Calculated properties

Crystal	Case	Functional	Remark	Result
amorphous Si3N4 with 4.3 NH2 and 4.3 NH per nm²	dimethylbis(methylcyclopentadienyl)hafnium adsorbed on a full inhibitor layer of acetic acid (bound by AcOH + NH2* → C2H3O2* + NH3; 4.3 per nm²), 1.16 nm² cell	transition-state theory on ωB97M-V//r²SCAN+rVV10	not checked against measurements; one patch of a glass that a learned potential made; the slab has a lower form; with estimated vibrations	Arrhenius Ea for molecular desorption at 250 °C 0.96 eV; log10(k_des/s⁻¹) for molecular desorption at 150 °C 6.9; log10(k_des/s⁻¹) for molecular desorption at 250 °C 9.1; log10(k_des/s⁻¹) for molecular desorption at 350 °C 10.6
amorphous HfO₂ with 6.7×10¹⁴ OH/cm²	tetrakis(dimethylamido)hafnium adsorbed on a full inhibitor layer of trichloro(propyl)silane (bound by Si(nPr)Cl3 + H* → SiC3H7Cl2* + HCl; 2.5 per nm²), 1.19 nm² cell	transition-state theory on rev-vdW-DF2//r²SCAN+rVV10	not checked against measurements; one patch of a glass that a learned potential made; with estimated vibrations	Arrhenius Ea for molecular desorption at 250 °C 0.65 eV; log10(k_des/s⁻¹) for molecular desorption at 150 °C 11.4; log10(k_des/s⁻¹) for molecular desorption at 250 °C 12.9
bare tungsten(110)	tetraisopropoxohafnium adsorbed on a full inhibitor layer of butanethiol (bound by BuSH → C4H9* + S* + ½ H2; 2.7 per nm²), 1.48 nm² cell	transition-state theory on r²SCAN+rVV10	not checked against measurements; with estimated vibrations	Arrhenius Ea for molecular desorption at 250 °C 0.88 eV; log10 of the desorption prefactor of the molecularly adsorbed species in s⁻¹ at 250 °C 19.9; log10(k_des/s⁻¹) for molecular desorption at 150 °C 9.3; log10(k_des/s⁻¹) for molecular desorption at 250 °C 11.4; log10(k_des/s⁻¹) for molecular desorption at 350 °C 12.7
bare ruthenium(0001)	RuO4 adsorbed on a full inhibitor layer of hexanethiol (bound by HexSH → C6H13S* + ½ H2; 5.7 per nm²), 1.57 nm² cell	transition-state theory on rev-vdW-DF2//r²SCAN+rVV10	not checked against measurements; each molecule is taken to wait as the bound ion; the adsorbed precursor is ionized, so this holds only at about one per cell; with estimated vibrations	Arrhenius Ea for molecular desorption at 250 °C 0.83 eV; log10(k_des/s⁻¹) for molecular desorption at 150 °C 5.5; log10(k_des/s⁻¹) for molecular desorption at 250 °C 7.4; log10(k_des/s⁻¹) for molecular desorption at 350 °C 8.7
bare copper(111)	acetone adsorbed, 0.88 nm² cell	transition-state theory on rev-vdW-DF2//r²SCAN+rVV10	this method missed its lab check on desorption	Arrhenius Ea for molecular desorption at 250 °C 0.32 eV; log10(k_des/s⁻¹) for molecular desorption at 150 °C 11.8; log10(k_des/s⁻¹) for molecular desorption at 250 °C 12.6; log10(k_des/s⁻¹) for molecular desorption at 350 °C 13.1
amorphous SiO₂ with 4.1×10¹⁴ OH/cm²	trichloro(cyclopentadienyl)hafnium adsorbed on a full inhibitor layer of bis(dimethylamino)dimethylsilane (bound by SiMe2(NMe2)2 + H* → SiC4H12N* + C2H7N; 2.1 per nm²), 1.45 nm² cell	transition-state theory on HSE06-D3(BJ)//r²SCAN+rVV10	not checked against measurements; one patch of a glass that a learned potential made; the slab has a lower form; with estimated vibrations	Arrhenius Ea for molecular desorption at 250 °C 0.75 eV; log10(k_des/s⁻¹) for molecular desorption at 150 °C 8.8; log10(k_des/s⁻¹) for molecular desorption at 250 °C 10.5; log10(k_des/s⁻¹) for molecular desorption at 350 °C 11.7
Mo native oxide, modeled as a-MoO₃ with 4.1 OH/nm²	MoCl5 adsorbed on a full inhibitor layer of butanethiol (bound by BuSH + OH* → C4H9S* + H2O; 4.1 per nm²), 1.46 nm² cell	transition-state theory on rev-vdW-DF2//r²SCAN+rVV10	not checked against measurements; one patch of a glass that a learned potential made; with estimated vibrations	Arrhenius Ea for molecular desorption at 400 °C 0.55 eV; log10(k_des/s⁻¹) for molecular desorption at 250 °C 11.2; log10(k_des/s⁻¹) for molecular desorption at 400 °C 12.4; log10(k_des/s⁻¹) for molecular desorption at 550 °C 13.2
amorphous Al2O3 with 7.2 OH per nm²	MoO2Br2 adsorbed on a full inhibitor layer of acetic acid (bound by AcOH + OH* → C2H3O2* + H2O; 5.4 per nm²), 1.11 nm² cell	transition-state theory on r²SCAN+rVV10	not checked against measurements; one patch of a glass that a learned potential made; the reference layer relaxed to a lower form; the slab has a lower form; with estimated vibrations	Arrhenius Ea for molecular desorption at 400 °C 0.95 eV; log10 of the desorption prefactor of the molecularly adsorbed species in s⁻¹ at 400 °C 17.6; log10(k_des/s⁻¹) for molecular desorption at 250 °C 8.5; log10(k_des/s⁻¹) for molecular desorption at 400 °C 10.5; log10(k_des/s⁻¹) for molecular desorption at 550 °C 11.8
bare C54-TiSi2(001)	MoCl5 adsorbed on a full inhibitor layer of (dimethylamino)trimethylsilane (bound by SiMe3(NMe2) → SiC3H9* + C2H6N*; 1.3 per nm²), less one molecule per cell,, 1.57 nm² cell	transition-state theory on r²SCAN+rVV10	not checked against measurements; the inhibitors move aside, over an unknown barrier; the slab has a lower form; with estimated vibrations	Arrhenius Ea for molecular desorption at 400 °C 7.54 eV; log10 of the desorption prefactor of the molecularly adsorbed species in s⁻¹ at 400 °C 19.4; log10(k_des/s⁻¹) for molecular desorption at 250 °C -53.3; log10(k_des/s⁻¹) for molecular desorption at 400 °C -37.1; log10(k_des/s⁻¹) for molecular desorption at 550 °C -26.8
amorphous Ta₂O₅ with 4.7×10¹⁴ OH/cm²	ethanol adsorbed, 1.27 nm² cell	transition-state theory on optB88-vdW//r²SCAN+rVV10	not checked against measurements; one patch of a glass that a learned potential made; the slab has a lower form	Arrhenius Ea for molecular desorption at 250 °C 1.11 eV; log10(k_des/s⁻¹) for molecular desorption at 150 °C 3.8; log10(k_des/s⁻¹) for molecular desorption at 250 °C 6.4; log10(k_des/s⁻¹) for molecular desorption at 350 °C 8.1; log10(k_des/s⁻¹) for molecular desorption at 450 °C 9.3
amorphous TiO2 with 4.1 OH per nm²	tetrakis(dimethylamido)hafnium adsorbed on a full inhibitor layer of 3-hexyne (bound by hexyne + H* → C6H11*; 2.7 per nm²), less one molecule per cell,, 1.46 nm² cell	transition-state theory on r²SCAN+rVV10	not checked against measurements; it binds more strongly between the inhibitors; one patch of a glass that a learned potential made; rates may be too high at low temperature; with estimated vibrations	Arrhenius Ea for molecular desorption at 250 °C 0.77 eV; log10 of the desorption prefactor of the molecularly adsorbed species in s⁻¹ at 250 °C 19.1; log10(k_des/s⁻¹) for molecular desorption at 150 °C 9.8; log10(k_des/s⁻¹) for molecular desorption at 250 °C 11.6; log10(k_des/s⁻¹) for molecular desorption at 350 °C 12.8
hydroxylated m-ZrO₂(1̄11) with 4.5 bridging OH/nm²	dimethylbis(methylcyclopentadienyl)hafnium adsorbed, 1.33 nm² cell	transition-state theory on rev-vdW-DF2//r²SCAN+rVV10	not checked against measurements	Arrhenius Ea for molecular desorption at 250 °C 0.81 eV; log10(k_des/s⁻¹) for molecular desorption at 150 °C 8.2; log10(k_des/s⁻¹) for molecular desorption at 250 °C 10.1; log10(k_des/s⁻¹) for molecular desorption at 350 °C 11.3; log10(k_des/s⁻¹) for molecular desorption at 450 °C 12.2
bare molybdenum(110)	tricarbonyl(trimethylenemethane)ruthenium adsorbed on a full inhibitor layer of (dimethylamino)trimethylsilane (bound by SiMe3(NMe2) → SiC5H14N* + ½ H2; 2.0 per nm²), less one molecule per cell,, 1.54 nm² cell	transition-state theory on rev-vdW-DF2//r²SCAN+rVV10	not checked against measurements; the adsorbed molecule has taken so much charge that it has all but reacted; with estimated vibrations	Arrhenius Ea for molecular desorption at 250 °C 5.22 eV; log10(k_des/s⁻¹) for molecular desorption at 150 °C -42.4; log10(k_des/s⁻¹) for molecular desorption at 250 °C -30.5; log10(k_des/s⁻¹) for molecular desorption at 350 °C -22.4
bare Pt(111)	MoCl5 adsorbed on a full inhibitor layer of bis(dimethylamino)dimethylsilane (bound by SiMe2(NMe2)2 → SiC6H17N2* + ½ H2; 1.2 per nm²), less one molecule per cell,, 1.67 nm² cell	transition-state theory on r²SCAN+rVV10	not checked against measurements; with estimated vibrations	Arrhenius Ea for molecular desorption at 400 °C 3.54 eV; log10 of the desorption prefactor of the molecularly adsorbed species in s⁻¹ at 400 °C 18.2; log10(k_des/s⁻¹) for molecular desorption at 250 °C -16.0; log10(k_des/s⁻¹) for molecular desorption at 400 °C -8.3; log10(k_des/s⁻¹) for molecular desorption at 550 °C -3.5
bare TiN(100) surface	dicarbonyl(methylcyclopentadienyl)(nitrosyl)molybdenum adsorbed on a full inhibitor layer of acetic acid (bound by AcOH → C2H3O2* + ½ H2; 5.6 per nm²), less one molecule per cell,, 1.78 nm² cell	transition-state theory on rev-vdW-DF2//r²SCAN+rVV10	not checked against measurements; its electronic state is in doubt; with estimated vibrations	Arrhenius Ea for molecular desorption at 250 °C 0.99 eV; log10(k_des/s⁻¹) for molecular desorption at 150 °C 8.7; log10(k_des/s⁻¹) for molecular desorption at 250 °C 10.9; log10(k_des/s⁻¹) for molecular desorption at 350 °C 12.5
disordered RuO2 layer on Ru(0001), with 3.8 OH per nm² (a model of ruthenium's native oxide)	acetic acid adsorbed, 1.57 nm² cell	transition-state theory on r²SCAN+rVV10	not checked against measurements; one patch of a glass that a learned potential made	Arrhenius Ea for molecular desorption at 250 °C 1.42 eV; log10 of the desorption prefactor of the molecularly adsorbed species in s⁻¹ at 250 °C 17.7; log10(k_des/s⁻¹) for molecular desorption at 150 °C 0.8; log10(k_des/s⁻¹) for molecular desorption at 250 °C 4.0; log10(k_des/s⁻¹) for molecular desorption at 350 °C 6.2; log10(k_des/s⁻¹) for molecular desorption at 450 °C 7.7
a-WO₃ with 4.1 OH/nm² (W native oxide model)	tricarbonyl(2,3-dimethylbutadiene)ruthenium adsorbed, 1.46 nm² cell	transition-state theory on optB88-vdW//r²SCAN+rVV10	not checked against measurements; one patch of a glass that a learned potential made	Arrhenius Ea for molecular desorption at 250 °C 0.89 eV; log10(k_des/s⁻¹) for molecular desorption at 150 °C 7.7; log10(k_des/s⁻¹) for molecular desorption at 250 °C 9.7; log10(k_des/s⁻¹) for molecular desorption at 350 °C 11.1; log10(k_des/s⁻¹) for molecular desorption at 450 °C 12.0